{"formula": "AlZn2AgSe4", "sg": "I-4", "case": "carriers: holes, per-atom: 0.1", "xc": "r2SCAN meta-GGA", "superconducting temperature with 0.1 holes per atom in r2SCAN [K]": 0.4, "superconducting temperature by anisotropic theory with 0.1 holes per atom in r2SCAN [K]": 0.4, "electron-phonon coupling λ with 0.1 holes per atom in r2SCAN": 0.41, "logarithmic mean energy of the phonons that couple with 0.1 holes per atom in r2SCAN [meV]": 8.2}
{"formula": "TaCuRb2S4", "sg": "Fddd", "xc": "HSEsol", "static dielectric constant": 7.1}